[r²SCAN+rVV10] Pm-3m HfRu(110) on P-43m Cu3VS4(110) (remark: this method failed a lab check: work of separation): work of separation = 2.07 J/m²